Calculated properties

Task: estimate the DFT-HSE06 result for the S-vacancy pair (S_O–Va_O) in beta-gallium oxide (on the O site with 3 Ga neighbours at a mean 1.91 Å and the O site with 3 Ga neighbours at a mean 1.91 Å, net spin 1 μB at charge +1 and 0 μB at charge 0, in a metastable form at charge 0) (remark: one charge is never the lowest (negative U); the host also self-traps holes; such values missed their lab check).
Answer: spectral width of the emission at T = 0 K (h⁺ capture, initial q = 0) 0.50 eV

Q: What does rev-vdW-DF2 give for an ordered monolayer of the carboxylic acid C19H38O2 (R-COOH → RCOO* + H*, R = octadecyl, H* on a surface anion) on bare m-ZrO2(001) surface (2.48 molecules per nm², 2 per cell) (remark: includes a rearrangement of the surface)?
A: The total number of gauche linkages in the tails is 0 per cell, the mean number of surface anchoring bonds is 3 per molecule and the mean molecule–substrate oxygen–zirconium bond distance is 2.33 Å.

Q: What does r2SCAN+rVV10 give for the band of the symmetric Hf-N stretch of N bonded to two C and Hf (one mode per cell) at the reacting site after the step O-H* + Hf(NMe2)4 → O-Hf(NMe2)3* + HNMe2 on (111) surface of MgO, hydroxylated with 13.1 bridging OH per nm² (0.9 nm² cell) (remark: the product may have lower forms; less sure, as it couples to atoms that were held)?
A: The contrib. of named motion to band is 16 %.

Task: estimate the RPBE + harmonic transition-state theory on rescaled r2SCAN geometries and vibrations result for Ar migration by the interstitial mechanism in IrSi (space group Pnma) (on the way Ar takes a site of Si and pushes that atom out, in the slowest direction, along [001]) (remark: not checked against measurements; the small cell strains the interstitial, raising its energy; the small cell strains the saddle, raising its energy; one saddle of the network is mostly a move of host atoms, with an assumed prefactor; a lower path may have been missed; most of the impurity would be trapped at vacancies, so a measured diffusivity would be lower).
Answer: log10 diffusivity (m²/s, T = 100 °C) -46.7, log10 diffusivity (m²/s, T = 400 °C) -28.6, log10 diffusivity (m²/s, T = 800 °C) -20.2, apparent activation energy of the diffusion coefficient at 400 °C 3.01 eV and base-10 logarithm of the Arrhenius prefactor for diffusion in m²/s at 400 °C -6.1

Q: What does HSE06 at r2SCAN's lattice give for the Si-Si pair (Si_Ga–Si_Ga) in 3C-gallium phosphide (charge +1, C2v symmetry, local vibrational mode: the highest of 6, shared by the defect's Si and Si)?
A: The harmonic wavenumber for a supercell of 64 lattice sites with single-k-point sampling is 450 cm^-1.

Q: What does DFT-r2SCAN give for the Mg-H pair (Mg_Hf–H_i) in ordered Hf0.5Zr0.5O2 (space group Pc, #7) (net spin 1 μB at charge +2 and 0 μB at charge +1, in a metastable form at charge +1) (remark: one charge would lose its carrier to a band; the host also self-traps holes; from an extrapolated curve; such barriers missed their lab check, and real ones can be far lower)?
A: The classical thermal barrier for hole capture from the 1D configuration-coordinate model, starting charge state +1 is 0.32 eV and the E_b (Marcus), hole capture, q = +1 is 0.32 eV.

Q: What does RPBE//rev-vdW-DF2 give for the reaction Ti(CH3)(NH2)Cp2* → Ti(NH2)Cp2* + CH3* on N/Ti-terminated TiN(100) (remark: only an estimate, as no saddle converged)?
A: The E_TS − E_IS, with the adsorbed reactant as initial state is 0.46 eV.

Task: estimate the DFT-PBEsol result for the band of the rock of CH3 bonded to N (mixed with the bend of OH bonded to two Al; antisymmetric N-C stretch of CH3 bonded to N; the 2nd highest in wavenumber of 3 such; 2 modes per cell) at the reacting site after the step O-H* + SiMe2(NMe2)2 → O-SiMe2(NMe2)* + HNMe2 on hydroxylated (0001) surface of α-Al2O3 at a bridging OH coverage of 15.3 nm⁻² (1.4 nm² cell) (remark: such values missed their lab check in r2SCAN+rVV10; the product may have lower forms).
Answer: intensity-weighted centroid of the harmonic frequencies 1156 cm^-1

Task: estimate the G0W0@ωB97X-D3(BJ)//ωB97X-D3(BJ) result for gaseous GeBr4 (name: germanium tetrabromide) (remark: not checked against measurements).
Answer: binding energy of occupied level 6, counted from the highest, with levels of like energy grouped 24.6 eV and binding energy of occupied level 7, counted from the highest, with levels of like energy grouped 25.7 eV

Q: What does ωB97M-V/SMD//B3LYP-D4 give for the aqueous oxidation of the Si-Si bond of SiF2-Si on an edge of a ten-atom cage cut from silicon and capped with H, as on a (100) face (a cluster model of silicon) by H2O2 with HF (3 further explicit waters, etchant at 1 mol/L, its parts already together, multistep oxidation) (remark: this method missed its lab check)?
A: The ΔG‡ component at 25 °C from the electronic energy in vacuum is 17.6 kJ mol⁻¹, the implicit solvation term in ΔG‡ (25 °C) is -15.6 kJ mol⁻¹, the vibrational zero-point term in the activation Gibbs energy at T = 25 °C is -1.3 kJ mol⁻¹, the thermal enthalpy part of the Gibbs energy barrier at 25 °C is -0.2 kJ mol⁻¹ and the entropic barrier −TΔS‡ at 25 °C is 58.0 kJ mol⁻¹.

Task: estimate the r2SCAN-D4/SMD//B3LYP-D4 result for silicon–hydrogen bond cleavage by the NH2O⁻ ion in water for silicon modeled as a Si(SiH3)2F-H cluster (3 further explicit waters, etchant at 1 mol/L, associative path) (remark: this method missed its lab check; the change with temperature is unreliable).
Answer: log10 of the reaction rate per bond in 1/s from the Eyring equation at 80 °C with 1 M etchant 3.3

Q: What does LAK ΔSCF on r2SCAN geometries give for an In atom (with a share of the trapped electrons; neighbours O at 2.12, 2.19, 2.24 and 2.45 Å; nearest metal Zn at 2.67 Å; 4.18 Å from the defect) at interstitial H (charge -1; as a hydroxyl; nearest metals Ga at 2.3 Å, In at 2.8 Å, In at 2.8 Å, In at 2.9 Å and Ga at 2.9 Å) in non-crystalline In–Ga–Zn oxide with [In]:[Ga]:[Zn] = 2:3:1 (remark: not checked against measurements; a learned potential made the glass; metals trap two of the electrons, and in HSE06 such forms are almost never as stable as charge +1; includes a lasting rearrangement of the glass; without the cell's charged background, about 0.2 eV higher per unit of positive charge)?
A: The E_B(In 3d) − ⟨E_B(In 3d, defect-free film)⟩ is -0.01 eV.

Q: What does HSE06 ΔSCF give for a Hf atom (bonded to 6 O at 2.01 to 2.23 Å; 2.2 Å from the defect's centre; 4.0 Å into the monoclinic HfO2 from the interface) at an O vacancy (charge 0; 2.5 Å into the monoclinic HfO2 from the interface) in a stack of amorphous SiO2 with a monoclinic HfO2(001) overlayer (remark: atoms' shifts narrowly missed their lab check; one small model of the interface; the frozen core made Hf's shifts 21% too large in test molecules)?
A: The Hf 4f binding energy shift with respect to the average peak position within the monoclinic HfO2 without the defect is -0.66 eV.

Task: estimate the DFT-r2SCAN result for an O atom (bonded to 2 Ga and 1 Zn; 2.34 Å from the defect) at an O vacancy (charge 0; the missing O was bonded to 1 Ga and 3 Zn; nearest metals Zn at 1.4 Å, Zn at 1.8 Å, Zn at 2.1 Å, Ga at 2.2 Å and Ga at 3.5 Å) in amorphous gallium zinc oxide with an atomic Ga:Zn ratio of 1:1 (remark: not checked against measurements; a learned potential made the glass; with the core hole its sign may differ).
Answer: O 1s XPS binding energy shift (initial-state approximation) referenced to the mean of all O sites in the defect-free film 0.10 eV and initial-state chemical shift of the O 1s XPS binding energy from the same atom's defect-free value 0.63 eV

Q: What does DFT-HSE06 give for substitutional Na on the Ba site (Na_Ba) in rhombohedral barium titanate (space group R3m, #160)?
A: The distance between Na and its nearest neighbor O in the +3 charge state is 2.29 Å, the displacement of Na from the lattice site in charge state +3 is 0.54 Å, the distance between Na and its nearest neighbor O in the +2 charge state is 2.32 Å, the displacement of Na from the lattice site in charge state +2 is 0.39 Å, the distance between Na and its nearest neighbor O in the +1 charge state is 2.31 Å and the displacement of Na from the lattice site in charge state +1 is 0.29 Å.

Task: estimate the DFT-r2SCAN result for Ag diffusion in bulk hcp Ru (remark: this method missed its lab check).
Answer: activation enthalpy of diffusion, including any defect formation enthalpy 4.79 eV

Q: What does DFT-PBEsol give for the fcc Al(111) / 7 atomic planes of N-terminated rock-salt TaN(111) / fcc Al(111) junction (listed from the bottom up, matched at 16:13:16 surface cells, strained by up to 0.5%, each crystal's close-packed rows turned from the last one's by 14° then 14°, the two leads aligned) (remark: the same calculation in r2SCAN missed its lab check; an idealized interface; a layer is distorted or partly rebuilt; this functional has a lower form; counted to the lower form of the bare face)?
A: The interfacial work of adhesion between TaN and the underlying Al is 1.68 J m⁻².

Q: What does LAK on r2SCAN geometries give for a Zn atom (neighbours O at 1.92 and 2.05 Å; H at 1.77 Å; nearest metal Zn at 2.35 Å; 1.53 Å from the defect) at an O vacancy with one H 2.6 Å away (charge -1; as H on metal; the missing O was bonded to 1 Ga and 2 Zn; the metals nearest to the vacant site are Zn at 1.4 Å, Zn at 1.5 Å, Zn at 1.8 Å, Ga at 2.5 Å and Zn at 2.9 Å) in amorphous Ga-Zn oxide (Ga:Zn = 1:5) (remark: such values missed their lab check; a learned potential made the glass; it may ionize in a larger cell; metals trap two of the electrons, and in HSE06 such forms are almost never as stable as charge +1; the sign means little, as η is near 1)?
A: The ⁶⁷Zn quadrupolar coupling constant C_Q is -20.1 MHz and the asymmetry parameter of the nuclear quadrupole interaction is 0.90.

Q: What does r2SCAN-D4/SMD//B3LYP-D4 give for the aqueous reaction of water with the InAs model cluster In(OH)2(H2O)-AsH2 that breaks the In–As bond (1 further explicit water, in pure water, hydrolysis) (remark: this method missed its lab check; includes the metal's uptake of water; the metal may hold too few waters)?
A: The ΔG of the reactant complex vs. separated reactants (25 °C) is -10.3 kJ mol⁻¹, the Gibbs energy of TS1 with respect to the separated reactants at 25 °C, step with 3 H transfers is 83.6 kJ mol⁻¹, the free energy of the intermediate with respect to the isolated reactants at 25 °C (bond unbroken, no new group on the metal center except water) is 44.0 kJ mol⁻¹ and the ΔG of TS2 vs. separated reactants (In–As cleavage, 25 °C) is 57.2 kJ mol⁻¹.

Q: What does DFT-HSE06 give for a carbon vacancy close to the interface between a SiO2 overlayer and 4H-SiC(1-100) (3.7 Å into the 4H-SiC from interface 1, at a site bonded to 4 Si) (remark: one site in one model)?
A: The spin-only total magnetic moment of the supercell, charge state -1 is 1 μB, the R_min(Si-Si) across the vacancy (charge -1) is 2.64 Å and the highest Hirshfeld atomic spin density, on Si, q = -1 is 0.18 μB.

Task: estimate the r2SCAN + harmonic transition-state theory result for regular O site near the interface between amorphous InGaZnO4 and amorphous SiO2 on top of it, model 2 (2.9 Å into the amorphous SiO2 from interface 1, total charge +1, reaction: O-H → H on another O, sought towards the channel's middle) (remark: one path at one site in one model; only one step of a longer route, starting from an intermediate; only H's modes are counted; no tunnelling; not checked against measurements).
Answer: hydrogen-to-deuterium isotope effect on the forward reaction rate at 125 °C 3.5, hydrogen-to-deuterium isotope effect on the forward reaction rate at 400 °C 2.3, reverse H/D kinetic isotope effect at 125 °C 3.2 and reverse H/D kinetic isotope effect at 400 °C 2.2

Q: What does transition-state theory on HSE06-D3(BJ)//r2SCAN+rVV10 with a ωB97M-V cluster correction give for the etch step (*GeH)(*Si)2Si(OH) + HF(g) + H2O(g) → (*GeH)(*Si)SiF(OH) + *SiH + H2O(g) (HF breaking the Si-Si back bond, with H2O as the proton's relay) on Si0.5Ge0.5(100) with each Si–Ge dimer capped by OH at Si and H at Ge, alternating sides along the row (at the Si that starts bonded to O at 1.66, Si at 2.35, Si at 2.36 and Ge at 2.47 Å, whose 2.35 Å bond breaks, 1.22 nm² cell) (remark: r2SCAN+rVV10 missed its lab check on barriers; one random arrangement of the alloy; other bonds change too; this method's largest rise lies between other states)?
A: The log10 k (k in s⁻¹, reaction from the adsorbed state, 25 °C) is -11.5, the log10 k (k in s⁻¹, reaction from the adsorbed state, 250 °C) is -0.9 and the log10 k (k in s⁻¹, reaction from the adsorbed state, 600 °C) is 4.8.

Q: What does DFT-r2SCAN give for P on Si's site next to interstitial O in β-Si3N4 (space group P63/m) (net spin 0 μB at charge +1 and 1 μB at charge 0, in a metastable form at charge 0) (remark: the pair isn't bound at some charges; such values missed their lab check)?
A: The spectral width of the emission at T = 0 K (h⁺ capture, initial q = 0) is 0.78 eV.

Q: What does HSE06-D3(BJ)//r2SCAN+rVV10 with a ωB97M-V cluster correction give for the etch step (*Si)2(*SiH)Si• + PF5(g) → (*Si)2(*SiH)SiF + PF4(g) (the dangling bond taking F from PF5) on Si(100)-(2×1), with one H on each dimer atom (1.18 nm² cell) (remark: not checked against measurements; other bonds change too)?
A: The reaction energy ΔE_r (free reactants → free products) is -0.24 eV, the reaction energy from separated reactants to adsorbed products is -0.61 eV and the desorption energy of the gas-phase product is 0.37 eV.